formula  system  theory  remark  Mo 3d5/2 BE (vs. EF, one-point calibration to experiment) [eV]  Mo 3d5/2 binding energy shift relative to the substrate peak [eV]
clean Mo(110) surface  surface Mo atom (bonded to 10 Mo, and to C of the adsorbate; level with the adsorbate-free surface's top heavy atom; one of 2 alike) beside intact adsorbed SiPh(OMe)3, 0.65 nm⁻² coverage  PBEsol ΔSCF on r²SCAN+rVV10 geometries  its lab check passed, but had no case like this  227.68  -0.21